{"compound": "amorphous InGaZnO4", "system": "O atom (bonded to 1 Ga and 2 Zn; 3.90 Å from the defect) at an O vacancy (charge +2; the missing O was bonded to 2 In and 1 Zn; nearest metals Zn at 2.1 Å, In at 2.2 Å, In at 2.4 Å, Ga at 3.1 Å and Ga at 3.4 Å)", "method": "LAK on r2SCAN geometries", "remark": "such values missed their lab check; a learned potential made the glass", "¹⁷O quadrupolar coupling constant C_Q [MHz]": -2.55}